Computed values

Compound	Space group	Theory	Result
C$_{8}$H$_{24}$FeGe$_{4}$N$_{2}$S$_{10}$	I-4, No. 82	r2SCAN+rVV10	electrons per atom (filled shells, S 3p) 4.6; band centre from the valence band top (filled shells, S 3p) -3.33 eV
Rb$_{2}$InP$_{2}$S$_{7}$	C2/m, No. 12	r2SCAN+rVV10	electrons per atom (filled shells, Rb 4p) 6.0; band centre from the valence band top (filled shells, Rb 4p) -9.99 eV; electrons per atom (filled shells, In 5s) 0.9; band centre from the valence band top (filled shells, In 5s) -6.12 eV; electrons per atom (filled shells, In 5p) 1.6; electrons per atom (filled shells, P 3p) 2.9
Ba2YSnO6	Fm-3m	DFT-r2SCAN	electrons per atom (filled shells, Ba 5p) 5.9; band centre from the Fermi level (filled shells, Ba 5p) -10.68 eV; electrons per atom (filled shells, Y 4d) 1.4; band centre from the Fermi level (filled shells, Y 4d) -2.06 eV; electrons per atom (filled shells, Sn 5s) 0.6; band centre from the Fermi level (filled shells, Sn 5s) -5.57 eV
Ca$_{2}$Cu$_{4}$InGa$_{3}$	P-4m2, No. 115	DFT-r2SCAN	electrons per atom (filled shells, Cu 3d) 9.7; band centre from the Fermi level (filled shells, Cu 3d) -3.27 eV; electrons per atom (filled shells, In 5s) 1.2; band centre from the Fermi level (filled shells, In 5s) -5.74 eV; electrons per atom (filled shells, In 5p) 2.5; band centre from the Fermi level (filled shells, In 5p) -2.97 eV
Ag$_{8}$TeBr$_{6}$	R-3, No. 148	r2SCAN+rVV10	electrons per atom (filled shells, Ag 4d) 9.9; band centre from the valence band top (filled shells, Ag 4d) -3.27 eV; electrons per atom (filled shells, Te 5s) 1.8; band centre from the valence band top (filled shells, Te 5s) -11.18 eV; electrons per atom (filled shells, Te 5p) 4.8; band centre from the valence band top (filled shells, Te 5p) -2.53 eV
VW$_{3}$P$_{8}$	Cm, No. 8	DFT-r2SCAN	electrons per atom (filled shells, V 3d) 4.1; band centre from the Fermi level (filled shells, V 3d) -2.53 eV; electrons per atom (filled shells, W 5d) 5.2; band centre from the Fermi level (filled shells, W 5d) -3.88 eV; electrons per atom (filled shells, P 3p) 3.4; band centre from the Fermi level (filled shells, P 3p) -4.80 eV
Ba(SCN)$_{2}$	C2/c, No. 15	DFT-r2SCAN	electrons per atom (filled shells, S 3p) 4.4; band centre from the valence band top (filled shells, S 3p) -1.78 eV
C12H16CaN12O16Rb2	C2/m	r2SCAN+rVV10	electrons per atom (filled shells, Rb 4p) 6.0; band centre from the valence band top (filled shells, Rb 4p) -7.80 eV; electrons per atom (filled shells, C 2p) 1.8; band centre from the valence band top (filled shells, C 2p) -6.29 eV; electrons per atom (filled shells, O 2p) 4.8; band centre from the valence band top (filled shells, O 2p) -2.70 eV
YZn9Al2	I41/amd	DFT-r2SCAN	electrons per atom (filled shells, Y 4d) 2.8; band centre from the Fermi level (filled shells, Y 4d) -2.59 eV; electrons per atom (filled shells, Zn 3d) 10; band centre from the Fermi level (filled shells, Zn 3d) -8.20 eV; electrons per atom (filled shells, Al 3p) 3.5; band centre from the Fermi level (filled shells, Al 3p) -4.29 eV
La$_{2}$Cu$_{3}$Zn$_{5}$	Ibam, No. 72	DFT-r2SCAN	electrons per atom (filled shells, La 5d) 2.9; band centre from the Fermi level (filled shells, La 5d) -2.10 eV; electrons per atom (filled shells, La 4f) 0.2; band centre from the Fermi level (filled shells, La 4f) -1.56 eV; electrons per atom (filled shells, Cu 3d) 9.8; band centre from the Fermi level (filled shells, Cu 3d) -3.14 eV
CrOF	Cmcm	r2SCAN+U+rVV10	electrons per atom (filled shells, Cr 3d) 4.0; band centre from the valence band top (filled shells, Cr 3d) -2.62 eV; electrons per atom (filled shells, O 2p) 5.0; band centre from the valence band top (filled shells, O 2p) -4.07 eV; electrons per atom (filled shells, F 2p) 5.6; band centre from the valence band top (filled shells, F 2p) -4.74 eV
CuScTe$_{2}$	P-42$_{1}$m, No. 113	r2SCAN+rVV10	electrons per atom (filled shells, Te 5p) 4.7; band centre from the valence band top (filled shells, Te 5p) -3.21 eV
Sr$_{2}$Fe$_{3}$O$_{3}$Se$_{2}$	Pbam, No. 55	DFT-r2SCAN	electrons per atom (filled shells, Fe 3d) 6.3; band centre from the valence band top (filled shells, Fe 3d) -3.15 eV; electrons per atom (filled shells, O 2p) 5.3; band centre from the valence band top (filled shells, O 2p) -4.56 eV; electrons per atom (filled shells, Se 4p) 5.2; band centre from the valence band top (filled shells, Se 4p) -3.46 eV
RbPH$_{2}$	C2/c, No. 15	DFT-r2SCAN	electrons per atom (filled shells, Rb 4p) 6.0; band centre from the valence band top (filled shells, Rb 4p) -11.22 eV; electrons per atom (filled shells, P 3p) 4.0; band centre from the valence band top (filled shells, P 3p) -2.23 eV; electrons per atom (filled shells, H 1s) 1.0; band centre from the valence band top (filled shells, H 1s) -6.71 eV
Ru3AlGe2	P4/mmm	DFT-r2SCAN	electrons per atom (filled shells, Ge 4p) 2.5; band centre from the Fermi level (filled shells, Ge 4p) -4.65 eV
BaCuTiSe$_{3}$	Cmcm, No. 63	DFT-r2SCAN	electrons per atom (filled shells, Ba 5p) 6.0; band centre from the valence band top (filled shells, Ba 5p) -13.56 eV; electrons per atom (filled shells, Cu 3d) 9.7; band centre from the valence band top (filled shells, Cu 3d) -2.59 eV; electrons per atom (filled shells, Ti 3d) 2.7; band centre from the valence band top (filled shells, Ti 3d) -2.08 eV
Dy3Fe2Si3	Cmcm	DFT-r2SCAN	electrons per atom (filled shells, Dy 5d) 2.2; band centre from the Fermi level (filled shells, Dy 5d) -2.30 eV; electrons per atom (filled shells, Fe 3d) 6.8; band centre from the Fermi level (filled shells, Fe 3d) -2.39 eV; electrons per atom (filled shells, Si 3p) 3.1; band centre from the Fermi level (filled shells, Si 3p) -2.70 eV
Zr$_{3}$PbO	Cmcm, No. 63	DFT-r2SCAN	electrons per atom (filled shells, O 2p) 4.8; band centre from the Fermi level (filled shells, O 2p) -7.18 eV
KAl$_{2}$(PO$_{4}$)$_{2}$(OH)·4H$_{2}$O	Pba2, No. 32	r2SCAN+rVV10	electrons per atom (filled shells, P 3p) 1.1; band centre from the valence band top (filled shells, P 3p) -4.78 eV; electrons per atom (filled shells, O 2p) 5.1; band centre from the valence band top (filled shells, O 2p) -3.10 eV
Ca$_{2}$CrTaO$_{6}$	P2$_{1}$/c, No. 14	r2SCAN+U	electrons per atom (filled shells, Cr 3d) 4.1; band centre from the valence band top (filled shells, Cr 3d) -2.27 eV; electrons per atom (filled shells, Ta 5d) 2.4; band centre from the valence band top (filled shells, Ta 5d) -4.62 eV; electrons per atom (filled shells, O 2p) 5.1; band centre from the valence band top (filled shells, O 2p) -3.14 eV
HfTa$_{4}$Ir$_{5}$	P4/mmm, No. 123	DFT-r2SCAN	electrons per atom (filled shells, Hf 5d) 3.1; band centre from the Fermi level (filled shells, Hf 5d) -3.08 eV; electrons per atom (filled shells, Ta 5d) 3.9; band centre from the Fermi level (filled shells, Ta 5d) -3.01 eV; electrons per atom (filled shells, Ir 5d) 7.9; band centre from the Fermi level (filled shells, Ir 5d) -3.43 eV
CoAuTe4	C2/m	r2SCAN+rVV10	electrons per atom (filled shells, Te 5p) 4.2; band centre from the Fermi level (filled shells, Te 5p) -3.53 eV
Pd6In2Bi	P-62m	DFT-r2SCAN	electrons per atom (filled shells, Pd 4d) 9.4; band centre from the Fermi level (filled shells, Pd 4d) -2.59 eV; electrons per atom (filled shells, In 5s) 1.1; band centre from the Fermi level (filled shells, In 5s) -6.05 eV; electrons per atom (filled shells, In 5p) 2.0; band centre from the Fermi level (filled shells, In 5p) -3.29 eV
RhAuZn$_{6}$	Fmmm, No. 69	DFT-r2SCAN	electrons per atom (filled shells, Rh 4d) 8.8; band centre from the Fermi level (filled shells, Rh 4d) -2.26 eV; electrons per atom (filled shells, Au 5d) 9.7; band centre from the Fermi level (filled shells, Au 5d) -5.46 eV; electrons per atom (filled shells, Zn 3d) 10; band centre from the Fermi level (filled shells, Zn 3d) -7.76 eV
Sr$_{9}$Ni$_{7}$O$_{21}$	R-3c, No. 167	r2SCAN+U	electrons per atom (filled shells, Ni 3d) 8.0; band centre from the valence band top (filled shells, Ni 3d) -3.58 eV; electrons per atom (filled shells, O 2p) 5.1; band centre from the valence band top (filled shells, O 2p) -2.35 eV
SrY2Pd3	P4/mmm	DFT-r2SCAN	electrons per atom (filled shells, Y 4d) 2.0; band centre from the Fermi level (filled shells, Y 4d) -2.48 eV; electrons per atom (filled shells, Pd 4d) 9.4; band centre from the Fermi level (filled shells, Pd 4d) -3.21 eV
MnInGaS$_{4}$	R3m, No. 160	r2SCAN+rVV10	electrons per atom (filled shells, Mn 3d) 5.3; band centre from the Fermi level (filled shells, Mn 3d) -2.72 eV; electrons per atom (filled shells, In 5s) 0.9; band centre from the Fermi level (filled shells, In 5s) -7.99 eV; electrons per atom (filled shells, In 5p) 1.5; electrons per atom (filled shells, Ga 4s) 1.0
La$_{6}$AlSb$_{2}$	P-62m, No. 189	r2SCAN+rVV10	electrons per atom (filled shells, La 5d) 2.2; band centre from the Fermi level (filled shells, La 5d) -1.60 eV; electrons per atom (filled shells, La 4f) 0.1; band centre from the Fermi level (filled shells, La 4f) -1.27 eV; electrons per atom (filled shells, Al 3p) 2.1; band centre from the Fermi level (filled shells, Al 3p) -1.15 eV
Y$_{2}$SnGe$_{2}$	Cmmm, No. 65	DFT-r2SCAN	electrons per atom (filled shells, Ge 4s) 1.3; band centre from the Fermi level (filled shells, Ge 4s) -9.10 eV; electrons per atom (filled shells, Ge 4p) 2.9; band centre from the Fermi level (filled shells, Ge 4p) -3.53 eV
PbBi$_{2}$TeO$_{8}$	Cmmm, No. 65	DFT-r2SCAN	electrons per atom (filled shells, O 2p) 5.0; band centre from the valence band top (filled shells, O 2p) -3.45 eV
Cs$_{2}$LiPa$_{2}$Se$_{6}$	C2/m, No. 12	r2SCAN+rVV10	electrons per atom (filled shells, Cs 5p) 6.0; band centre from the valence band top (filled shells, Cs 5p) -9.48 eV; electrons per atom (filled shells, Pa 6d) 2.6; electrons per atom (filled shells, Pa 5f) 1.7; band centre from the valence band top (filled shells, Pa 5f) -1.75 eV; electrons per atom (filled shells, Se 4p) 4.6
langbeinite-type K$_{2}$Mg$_{2}$Be$_{3}$F$_{12}$	-	DFT-r2SCAN	electrons per atom (filled shells, K 3p) 6.0; band centre from the valence band top (filled shells, K 3p) -9.57 eV; electrons per atom (filled shells, F 2p) 5.7; band centre from the valence band top (filled shells, F 2p) -1.48 eV